Calculated properties

| Formula | Functional | Surface free energy γs [J/m2] | Chemical potential Δμ at clearing [eV] | Mean surface stress τ [N/m] | Distance to the nearest phase boundary [eV] | Energy of the segregated relative to the unsegregated state [eV] |
|---|---|---|---|---|---|---|
| arsenic in silicon (001) strained by −4% and exposed to hydrogen at Δμ = −0.215 eV | r2SCAN | 0.504 | -1.02 | 1.07 | 0.11 | -0.898 |